At the optB88-vdW//rev-vdW-DF2 level, the reaction MoO2Cl2* + BH2* → MoO2Cl* + BH2Cl* on Mo(321) (remark: the same calculation in rev-vdW-DF2 missed its lab check; only an estimate, as no saddle converged; further bonds break past the saddle) shows an activation energy E<sub>a</sub> (reference: reactants adsorbed separately) of 1.53 eV.
At the RPBE//rev-vdW-DF2 level, the reaction TiBr* + H* → Ti* + HBr* on Al-terminated γ-TiAl(110) (remark: only an estimate, as no saddle converged; the top lies below the separated reactants or products) shows an activation energy E<sub>a</sub> (reference: reactants adsorbed separately) of 2.41 eV.
According to rev-vdW-DF2, the reaction Ru(OH)F4* + H* → RuF4* + H2O* on Ru(0001) (remark: this method missed its lab check; the saddle is only one stage's, and another may be higher; DFT didn't follow the whole path) has an activation energy E<sub>a</sub> (reference: reactants adsorbed separately) of 1.20 eV.
According to RPBE//rev-vdW-DF2, the step in which adsorbed CH<sub>3</sub>CHC(O)CHCHCHC and adsorbed O react to give adsorbed CH<sub>3</sub>CHC(O)CCHCHC and adsorbed OH on Ir(111) has an activation energy E<sub>a</sub> (reference: reactants adsorbed separately) of 1.16 eV.